Calculated properties

At the non-spin-polarized r²SCAN+rVV10//rev-vdW-DF2 in VASP level, the reaction MoBr4* → MoBr3* + Br* on β-Mo2N(001) (remark: the same calculation in rev-vdW-DF2 missed its lab check; these minima needn't be the lowest) shows an activation barrier of the forward step, referenced to the local minimum just before the saddle point of 0.056 eV and a reverse barrier height measured from the first local minimum past the saddle point of 0.342 eV.